{"compound": "Na2H2SbI", "space_group": "Pm", "method": "PW91", "CBM effective mass [m0]": 0.11}
{"compound": "ordered GaP₀.₂As₀.₈", "space_group": "R3m", "method": "r2SCAN", "CBM effective mass [m0]": 0.07}
{"compound": "Swarts reagent", "space_group": "Fm3̄m", "method": "mBJ", "CBM effective mass [m0]": 0.66}
{"compound": "yttrium scandium indium nitride (YScInN₃)", "space_group": "Cm", "system": "[001], [010] shear strain component = +3%", "method": "PBEsol", "CBM effective mass [m0]": 0.36}
{"compound": "SrHfO3", "space_group": "Imma", "system": "-3% biaxial strain in the (001) plane", "method": "WC", "CBM effective mass [m0]": 0.55}
{"compound": "indium aluminum gallium oxide (In₂AlGaO₆)", "space_group": "R3", "system": "(0001) biaxial strain, ε_∥ = -3%, ε_⊥ = 0", "method": "PBE+D3", "CBM effective mass [m0]": 0.24}
{"compound": "HfO2", "space_group": "Pca21", "system": "-2% uniaxial strain along [100]", "method": "PBEsol", "CBM effective mass [m0]": 1.92}
{"compound": "magnesium copper oxide (MgCu₂O₄)", "space_group": "I4₁/a", "system": "under 3 GPa pressure", "method": "revPBE+D3(BJ)", "CBM effective mass [m0]": 2.22}
{"compound": "ordered In₀.₄Al₀.₆As", "space_group": "C2", "system": "under biaxial strain of +1% in the (001) plane", "method": "PBE", "CBM effective mass [m0]": 0.05}
{"compound": "barium strontium zirconium oxide (BaSrZr₂O₆)", "space_group": "Fm3̄m", "system": "in the unit cell of BaSrTi₂O₆", "method": "PBE", "CBM effective mass [m0]": 0.45}
{"compound": "vanadium rhenium sulfide (VReS₄)", "system": "isolated sheet", "method": "r2SCAN", "CBM effective mass [m0]": 0.53}
{"compound": "copper bismuth oxide (CuBiO₂)", "space_group": "Immm", "system": "(010) biaxial strain, ε_∥ = -2.25%, ε_⊥ = 0", "method": "PBEsol", "CBM effective mass [m0]": 0.34}
{"compound": "Cd3Sc2SiO8", "space_group": "Cm", "system": "on the lattice of Cd3Ga2SiO8", "method": "PBE", "CBM effective mass [m0]": 0.31}
{"compound": "hafnium zirconium oxide (Hf₂ZrO₆)", "space_group": "P3̄m1", "system": "in the unit cell of Hf₂TiO₆", "method": "PBEsol", "CBM effective mass [m0]": 0.82}
{"compound": "sodium silver bromide (NaAg₄Br₅)", "space_group": "C2/m", "system": "(001) biaxial strain, ε_∥ = +2.4%, ε_⊥ = 0", "method": "GFN1-xTB (tight binding)", "CBM effective mass [m0]": 0.52}
{"compound": "ordered GaP₀.₅As₀.₅", "space_group": "Pmn2₁", "system": "(001) biaxial strain, ε_∥ = +2%, ε_⊥ = 0", "method": "mBJ", "CBM effective mass [m0]": 0.11}
{"compound": "Sr3HfTi2O9", "space_group": "P4/mmm", "system": "+2.4% uniaxial strain along [001], other dimensions held", "method": "PBEsol", "CBM effective mass [m0]": 0.61}
{"compound": "ordered Mo₀.₅W₀.₅O₃", "space_group": "P4mm", "method": "GLLB-SC", "remark": "doubtful", "CBM effective mass [m0]": 0.36}
{"compound": "ordered Ga₀.₅Al₀.₅As", "space_group": "Cm", "system": "under biaxial strain of -1% in the (001) plane", "method": "LDA", "CBM effective mass [m0]": 0.08}
{"compound": "W3MoSe4Te4", "space_group": "Pm", "system": "+1.2% uniaxial strain along [100]", "method": "LDA", "CBM effective mass [m0]": 0.52}
{"compound": "indium gallium aluminum nitride (In₃GaAl₂N₆)", "space_group": "Cm", "system": "under biaxial strain of +1% in the (100) plane", "method": "PBE+D3", "CBM effective mass [m0]": 0.12}
{"compound": "defect chalcopyrite cadmium gallium telluride", "method": "PBE", "CBM effective mass [m0]": 0.11}
{"compound": "Ba3ZrTi2O9", "space_group": "Amm2", "method": "PBEsol", "CBM effective mass [m0]": 0.65}
{"compound": "Ca3AsSb", "space_group": "Pmm2", "system": "+2% biaxial strain in the (001) plane, other dimensions held", "method": "vdW-DF-cx", "CBM effective mass [m0]": 0.27}
{"compound": "ordered CdS₀.₆Se₀.₄", "space_group": "R3m", "system": "under biaxial strain of +2% in the (0001) plane", "method": "PBEsol", "CBM effective mass [m0]": 0.08}
{"compound": "B₃Al₂Sb₅", "space_group": "C2", "method": "PBE+D3(BJ)", "CBM effective mass [m0]": 0.31}
{"compound": "La2LuAlO6", "space_group": "R-3", "method": "PBE", "remark": "doubtful", "CBM effective mass [m0]": 4.06}
{"compound": "sodium copper chloride (NaCuCl₂)", "space_group": "P4/mmm", "method": "PBE", "remark": "doubtful: the gap is so narrow that the bands may be inverted", "CBM effective mass [m0]": 0.30}
{"compound": "Li₂TiTeO₆", "space_group": "R3", "method": "PBEsol", "CBM effective mass [m0]": 0.95}
{"compound": "Cr2O3", "space_group": "R-3c", "system": "+1% biaxial strain in the (10-10) plane", "method": "PBEsol", "CBM effective mass [m0]": 1.74}
{"compound": "SnPtS2Se2", "system": "sheet, +0.5% uniaxial strain in its plane, at right angles to a shortest lattice vector", "method": "GLLB-SC", "CBM effective mass [m0]": 0.50}
{"compound": "copper indium tungsten oxide (CuInW₂O₈)", "space_group": "P2", "system": "-2% uniaxial strain parallel to [001]", "method": "PBEsol", "remark": "doubtful", "CBM effective mass [m0]": 1.84}